We ran rev-vdW-DF2 on inward diffusion of O at the Al-terminated gamma-TiAl(110) surface (indices of the four-atom cell, the most weakly bound atom of an adsorbed layer of 4.4 O atoms/nm² (3 per cell), with the others left on the surface, from its most stable site up to 2.15 Å deep to that 2.15 to 5 Å deep) (remark: not checked against measurements; the shallow and deep sites lie at nearly one depth; not the effective barrier, as the route passes a lower minimum that would trap the atom) and found that its energy of the saddle point relative to the starting site, without zero-point energy is 1.03 eV.
We ran HSE06 hybrid DFT on the Au-Na pair (Au_Si–Naᵢ) in c-Si (charge -1, spin 1/2, about C1 symmetry, nucleus: Si with 3 Si at 2.32 to 2.40 Å, 1 Au at 2.46 Å and 1 Na at 2.76 Å, 3.85 Å from the atom with the most spin) (remark: rough, as it's sensitive to the k-mesh; the isotropic part lacks core polarization) and found that its ²⁹Si A-tensor principal component of least magnitude is -26.6 MHz, its middle principal silicon-29 HFC value by magnitude is -27.5 MHz and its silicon-29 hyperfine interaction along the principal axis of strongest coupling is -50.6 MHz.
We ran rev-vdW-DF2 on the elementary step Al(CH₃)₃* → Al(CH₃)₂* + CH₃* on the Al/Ir termination of IrAl(110) in the presence of 15.6 preadsorbed Ir atoms/nm² (slab cell with a surface area of 1.02 nm²) (remark: this method missed its lab check on clean surfaces' barriers; no saddle, as the path falls straight to the products; a reactant or product has no intact minimum) and found that its E_a,app along the proposed path (gas-phase reactant as reference) is -2.78 eV.
When the reaction 1/2 S2(g) → S(surface) on S-covered Ag(111) at a coverage of 3.5 S atoms/nm², starting from the clean surface (0.86 nm² slab cell) is calculated with rev-vdW-DF2//r2SCAN+rVV10 (remark: r2SCAN+rVV10 missed its lab check), the cumulative average reaction energy up to this coverage, starting from zero is -1.23 eV and the average ΔE of reaction over the coverage range from 1.2 per nm² to the present coverage is -1.21 eV.
We ran r2SCAN meta-GGA on K on Nb's site in amorphous NbN (mean over sites) (remark: not checked against measurements; a learned potential made the glass; some hops differ from the host atom's; only 2 sites gave a value; sites were chosen for an easy hop of the host's atom) and found that its defect-pair binding energy with a neighbouring V_Nb (positive: attractive, negative: repulsive) is 0.62 eV.
We ran rev-vdW-DF2 on H2O adsorbed on Ru(0001) precovered with 1.3 dmbd per nm² (1.59 nm² cell, dmbd: 2,3-dimethylbutadiene) and found that its nearest surface Ru distance from adsorbate O is 2.33 Å and its d(O–H) in the adsorbate is 0.98 Å.
When the aluminum arsenide AlAs (F-43m) (uniaxial strain ε_zz, z ⊥ (100), ε_xx = ε_yy = ε_xy = 0) is calculated with r2SCAN meta-GGA, the tensile Cauchy stress σ at a strain of 36% is 24.8 GPa, the tensile Cauchy stress σ at a strain of 39% is 24.7 GPa, the tensile Cauchy stress σ at a strain of 42% is 24.4 GPa and the tensile Cauchy stress σ at a strain of 45% is 23.8 GPa.
We ran HSE06 hybrid DFT on a H interstitial (Hᵢ) in galena (PbS) (remark: a charge may not be stable; a further charge may be stable; this method missed its lab check) and found that its highest thermodynamically stable charge state is 1 e and its minimum stable charge state is -1 e.